| Compound | Symmetry | System | Method | Remark | Elastic Debye temperature [K] | measured |
|---|---|---|---|---|---|---|
| SrO6Br2 | C2/c | - | PBE0 | - | 268.3 | - |
| MgSr4S5 | I4/mmm | - | DFT-PBEsol | - | 355.4 | - |
| Ti2BiAs | R-3m | on the lattice of Zr2BiAs | DFT-r2SCAN | - | 232.9 | - |
| PbGeSO6 | P312 | - | DFT-r2SCAN | - | 465.1 | - |
| RbRhS2 | R3m | - | BEEF-vdW | - | 309.2 | - |
| Cd2Mg2CsAs3 | P-4m2 | - | DFT-r2SCAN | - | 216.7 | - |
| InBAsSb | P4/mmm | - | DFT-r2SCAN | - | 279.5 | - |
| CrIn2O6 | I-42m | - | DFT-PBEsol | - | 417.7 | - |
| CaPb4O5 | I4/m | - | DFT-r2SCAN | - | 215.9 | - |
| W2ZrNbC4 | P2/m | on the lattice of HfZrW2C4 | DFT-r2SCAN | - | 626.8 | - |
| NbU2 | P6/mmm | - | DFT-PBEsol | - | 324.8 | - |
| VS2 | Pa-3 | - | r2SCAN+D3(BJ) | - | 546.5 | - |
| GdCsSeS | P2/m | - | DFT-PBEsol | - | 220.1 | - |
| NiCu7 | Fm-3m | - | PET-OMat-S (machine-learned potential) | - | 366.8 | - |
| MnPd2Li | Fm-3m | - | DFT-PBEsol | - | 339.9 | - |
| TaAu3S3Te | R3m | - | DFT-r2SCAN | - | 169.3 | - |
| Bi2ScSb | Cmc21 | - | DFT-r2SCAN | - | 173.3 | - |
| Co2C | Pbcn | on the lattice of Co2N | DFT-PBEsol | - | 563.9 | - |
| MnRuFeAl | F-43m | - | DFT-PBEsol | not the ground state | 571.1 | - |
| RaLi2SiSe4 | I-42m | - | DFT-PBEsol | - | 217.4 | - |
| ordered In0.5Ga0.25Al0.25P | P3m1 | - | DFT-PBEsol | - | 355.1 | - |
| Cr3Si | Fm-3m | - | DFT-r2SCAN | doubtful | 540.3 | Cr3Si (Pm-3n): Debye temperature = 439 K (film, Bloch-Grüneisen fit with parallel resistor, resistivity fit) |
| InB2Sb3 | Imm2 | - | PET-OMat-S (machine-learned potential) | - | 291.8 | - |
| WCs2O3 | P-62c | - | DFT-PBEsol | - | 129.8 | - |
| BiCaBaBr | R-3m | - | DFT-PBEsol | - | 157.8 | - |
| ScCuBe2Te4 | I-42m | on the lattice of Be2CuGaTe4 | DFT-PBEsol | - | 155.4 | - |
| SnCaS3 | Cmcm | - | DFT-PBEsol | - | 341.6 | - |
| PdCoS2 | P-6m2 | - | DFT-r2SCAN | - | 364.0 | - |
| Zr3Bi2Sb | Cmcm | - | DFT-PBEsol | - | 290.2 | - |
| RuNbGe | P-6m2 | - | DFT-PBEsol | - | 417.4 | - |
| CoRu5W2 | Amm2 | - | DFT-r2SCAN | - | 487.4 | - |
| HgLi2SiS2Se2 | Fmm2 | - | DFT-r2SCAN | - | 242.2 | - |